First-principles data

CuRh2(101) (space group I4/mcm), 3.7 Å film by DFT (PBE) → magnetization M 0.00 μ_B/atom
zinc-blende boron phosphide(110), 4.8 Å film by LAK (remark: doubtful: it includes the strain energy of another functional's geometry) → surface formation energy 2.15 J m⁻²
CeLaRu4 (space group F-43m), Ba substituting for Ce, 1 in 4 by LAK (remark: doubtful: it includes the strain energy of another functional's geometry) → substitution energy 2.45 eV
niobium metal, thin film exposing the (110) face, about 12 Å thick, with V for the outermost Nb by DFT (PBE) → average nearest-neighbor distance ⟨d_NN⟩ 2.645 Å, distance between the outermost atomic planes 8.731 Å, substituent–host nearest-neighbor distance in the film 2.590 Å